First-principles data

## lithium silver vanadium sulfide (Li2AgVS4) in P-42m
GW (G0W0@r²SCAN) results
computed band gap Eg: 2.99 eV

## SrP2O3N2 in Pmc21
GGA-PBE results
formation energy: -1.77 eV/atom

## titanium iridium phosphide (TiIrP) in P63mc
r²SCAN results
ρ: 10.20 g/cm³
E_hull (compound itself excluded from the hull): 210 meV per atom
atomization energy per atom: 5.98 eV/atom

## lutetium cobalt boride (LuCo4B) in P6/mmm
GGA-PBE results
formation energy: -0.31 eV/atom

## silver tin fluoride (AgSnF8) in C2/m
r²SCAN results
computed smallest direct band-gap energy Eg,dir: 0.71 eV

## Nb-Mn-Co compound NbMnCo2 in Fm-3m
r²SCAN results
ρ: 8.32 g/cm³
atomization energy per atom: 5.01 eV/atom
DOS at EF: 0.48 per eV per atom

## lead hafnium oxide (PbHfO4) in P21212
r²SCAN results
bulk modulus: 139 GPa

## NaIrTe4 in P21/c
r²SCAN results
formation energy: -0.39 eV/atom